{"compound": "CaMgGa2", "space_group": "Fm-3m", "method": "DFT (PBEsol)", "shear modulus (Hill average) [GPa]": 25.89, "Young's modulus (Hill average) [GPa]": 65.37, "elastic constant C11 [GPa]": 72.77, "elastic constant C12 [GPa]": 32.50, "elastic constant C44 [GPa]": 30.62, "Poisson's ratio (Hill average)": 0.263}
{"compound": "Au8Ag3", "space_group": "C2/m", "method": "PET-OMat-S (machine-learned potential)", "shear modulus (Hill average) [GPa]": 19.18, "Young's modulus (Hill average) [GPa]": 54.68, "Poisson's ratio (Hill average)": 0.426, "longitudinal speed of sound in a polycrystal [km/s]": 3.041, "transverse speed of sound in a polycrystal [km/s]": 1.094, "elastic Debye temperature [K]": 141.5}
{"compound": "TlAlPo2", "space_group": "I4/mcm", "method": "DFT (PBEsol)", "shear modulus (Hill average) [GPa]": 15.41, "Young's modulus (Hill average) [GPa]": 39.07, "elastic constant C11 [GPa]": 38.44, "elastic constant C12 [GPa]": 19.62, "elastic constant C13 [GPa]": 19.39, "elastic constant C33 [GPa]": 64.78}
{"compound": "ordered Mg0.25Zn0.75Rh", "space_group": "R-3m", "method": "PET-MAD-S 1.6 (machine-learned potential)", "shear modulus (Hill average) [GPa]": 73.60, "Young's modulus (Hill average) [GPa]": 191.4, "elastic constant C11 [GPa]": 273.2, "elastic constant C12 [GPa]": 111.7, "elastic constant C13 [GPa]": 93.55, "elastic constant C33 [GPa]": 291.7}
{"compound": "Sr7CaRu4Ga4", "space_group": "R3m", "method": "PET-OMAD-S (machine-learned potential)", "shear modulus (Hill average) [GPa]": 18.80, "Young's modulus (Hill average) [GPa]": 48.99, "elastic constant C11 [GPa]": 76.44, "elastic constant C12 [GPa]": 44.78, "elastic constant C13 [GPa]": 17.92, "elastic constant C33 [GPa]": 66.56}
{"compound": "YAg3Pd8Bi4", "space_group": "I4/mmm", "method": "PET-MAD-S 1.6 (machine-learned potential)", "remark": "doubtful: it relaxed to a cell whose proportions differ from the given one's by over 8%", "shear modulus (Hill average) [GPa]": 19.81, "Young's modulus (Hill average) [GPa]": 56.00, "highest zone-centre vibration of the computed cell [cm⁻¹]": 174.9, "energy of mixing from YPd2Bi and AgPd2Bi in the P4/mmm structure [meV/atom]": 3.048, "Poisson's ratio (Hill average)": 0.413, "longitudinal speed of sound in a polycrystal [km/s]": 3.430}
{"compound": "Ta3VB4", "space_group": "Cm", "method": "PET-MAD-S 1.6 (machine-learned potential)", "shear modulus (Hill average) [GPa]": 204.3, "Young's modulus (Hill average) [GPa]": 482.0, "highest zone-centre vibration of the computed cell [cm⁻¹]": 679.6, "energy of mixing from TaB and VB in the Cmcm structure [meV/atom]": 30.16, "Poisson's ratio (Hill average)": 0.180, "longitudinal speed of sound in a polycrystal [km/s]": 6.517}
{"compound": "Ta4Mn5NbNi2", "space_group": "C2/m", "method": "PET-OMat-S (machine-learned potential)", "shear modulus (Hill average) [GPa]": 77.70, "Young's modulus (Hill average) [GPa]": 207.7, "highest zone-centre vibration of the computed cell [cm⁻¹]": 366.3, "energy of mixing from Ta2Nb3Ni and Ta2Mn3Ni in the R-3m structure [meV/atom]": 24.69, "Poisson's ratio (Hill average)": 0.336, "longitudinal speed of sound in a polycrystal [km/s]": 5.082}
{"compound": "Mg2Sc3Zr", "space_group": "P4/mmm", "method": "PET-MAD-S 1.6 (machine-learned potential)", "shear modulus (Hill average) [GPa]": 23.31, "Young's modulus (Hill average) [GPa]": 60.79, "elastic constant C11 [GPa]": 91.56, "elastic constant C12 [GPa]": 15.04, "elastic constant C13 [GPa]": 47.01, "elastic constant C33 [GPa]": 63.76}
{"compound": "Cd3Zn2Se2Te3", "space_group": "R3m", "method": "MACE-MPA-0 (machine-learned potential)", "shear modulus (Hill average) [GPa]": 15.51, "Young's modulus (Hill average) [GPa]": 41.28, "elastic constant C11 [GPa]": 65.37, "elastic constant C12 [GPa]": 29.70, "elastic constant C13 [GPa]": 25.39, "elastic constant C33 [GPa]": 74.31}
{"compound": "Hf3Zr3AuSb2", "space_group": "P-62m", "method": "PET-OMat-S (machine-learned potential)", "shear modulus (Hill average) [GPa]": 44.87, "Young's modulus (Hill average) [GPa]": 119.1, "elastic constant C11 [GPa]": 192.6, "elastic constant C12 [GPa]": 77.95, "elastic constant C13 [GPa]": 102.2, "elastic constant C33 [GPa]": 115.0}
{"compound": "RbLiH2Br2Cl2", "space_group": "C2", "method": "DFT (r2SCAN)", "shear modulus (Hill average) [GPa]": 6.30, "Young's modulus (Hill average) [GPa]": 16.22, "highest zone-centre vibration of the computed cell [cm⁻¹]": 1472, "energy of mixing from RbLiH2Cl4 and RbLiH2Br4 in the I222 structure [meV/atom]": -4.748, "Poisson's ratio (Hill average)": 0.287, "longitudinal speed of sound in a polycrystal [km/s]": 2.811}
{"compound": "TaTi5Fe2", "space_group": "P-4m2", "method": "MACE-MPA-0 (machine-learned potential)", "shear modulus (Hill average) [GPa]": 29.25, "Young's modulus (Hill average) [GPa]": 81.58, "highest zone-centre vibration of the computed cell [cm⁻¹]": 260.9, "Poisson's ratio (Hill average)": 0.395, "longitudinal speed of sound in a polycrystal [km/s]": 4.796, "transverse speed of sound in a polycrystal [km/s]": 2.002}
{"compound": "Ga3Al5As6Sb2", "space_group": "R3m", "method": "PET-MAD-S 1.6 (machine-learned potential)", "shear modulus (Hill average) [GPa]": 36.35, "Young's modulus (Hill average) [GPa]": 91.06, "elastic constant C11 [GPa]": 114.4, "elastic constant C12 [GPa]": 37.05, "elastic constant C13 [GPa]": 30.22, "elastic constant C33 [GPa]": 128.1}
{"compound": "TaCrMo4", "space_group": "P2/m", "method": "PET-OMat-S (machine-learned potential)", "shear modulus (Hill average) [GPa]": 97.92, "Young's modulus (Hill average) [GPa]": 257.9, "Poisson's ratio (Hill average)": 0.317, "longitudinal speed of sound in a polycrystal [km/s]": 5.758, "transverse speed of sound in a polycrystal [km/s]": 2.983, "elastic Debye temperature [K]": 398.6}
{"compound": "NbSi2C3", "space_group": "Imm2", "method": "PET-OMat-S (machine-learned potential)", "shear modulus (Hill average) [GPa]": 77.47, "Young's modulus (Hill average) [GPa]": 204.6, "Poisson's ratio (Hill average)": 0.321, "longitudinal speed of sound in a polycrystal [km/s]": 8.195, "transverse speed of sound in a polycrystal [km/s]": 4.211, "elastic Debye temperature [K]": 618.0}